First-principles data

* low-density a-InGaZnO$_4$ model with ρ = 5.24 g·cm⁻³, O atom (bonded to 2 Ga and 1 Zn; 2.62 Å from the defect) at an O vacancy holding one H (charge -1; as H on metal; the missing O was bonded to 1 Ga and 2 Zn; nearest metals Zn at 1.6 Å, Ga at 1.7 Å, Zn at 2.1 Å, Zn at 2.8 Å and Zn at 3.7 Å): HSE06 on r2SCAN geometries (remark: such values missed their lab check; a learned potential made the glass; it may ionize in a larger cell; metals trap two of the electrons, and in HSE06 such forms are almost never as stable as charge +1; the sign means little, as η is near 1) quadrupole coupling C_Q of ¹⁷O -5.47 MHz